| Compound | Symmetry | Case | Functional | Remark | Result | expt. |
|---|---|---|---|---|---|---|
| aluminum telluride (Al$_{2}$Te$_{5}$) | Cmc2$_{1}$ | biaxially strained by +1% in the (001) plane | rVV10 | without LO-TO splitting | highest zone-center phonon frequency 355 cm-1 | - |
| Ni2CoIn3 | Cmmm | - | r2SCAN+rVV10 | - | volume 16.7 Å³/atom | - |
| intermetallic Zr$_{4}$IrCu | Cmmm | - | HISS | without LO-TO splitting | highest zone-center phonon frequency 235 cm-1 | - |
| CaAg4Au | R3m | - | r2SCAN | - | formation energy -0.25 eV/atom | - |
| magnesium mercury zinc sulfide (Mg$_{2}$HgZnS$_{4}$) | P3m1 | - | PBEsol | without LO-TO splitting | highest zone-center phonon frequency 377 cm-1 | - |
| intermetallic AgCu | Pm-3m | - | vdW-DF-cx | - | volume 14.3 Å³/atom | - |
| Cl2 I4 Rb2 Ti1 | C2/m | - | r2SCAN | doubtful | mean electron effective mass 2.01 m_e | - |
| dicobalt nitride | Pnnm | applied [010]–[100] shear of +3.6% | r2SCAN | without LO-TO splitting | highest zone-center phonon frequency 667 cm-1 | - |
| magnesium cadmium sulfide (Mg$_{2}$Cd$_{3}$S$_{5}$) | R-3m | biaxially strained by +2% in the (10-10) plane | SCAN0 | - | calculated smallest direct gap 3.304 eV | - |
| calcium strontium tantalum oxide (Ca$_{3}$SrTa$_{2}$O$_{9}$) | P6$_{3}$/m | - | PBEsol | - | bulk modulus 100 GPa | - |
| titanium ruthenium silicide (Ti$_{2}$RuSi$_{2}$) | Immm | - | HSE06 | - | bulk modulus 194 GPa | - |
| MoO3 | Pbcm | - | HSE06 | - | density 4.224 g/cm³; mean distance to the nearest neighbour 1.748 Å; lattice constant a 4.005 Å; lattice constant b 7.761 Å; lattice constant c 7.281 Å; mean distance from Mo to its 6 nearest neighbours 1.949 Å | MoO3 (Pnma): density = 4.7 g/cm³ (given as relative density) |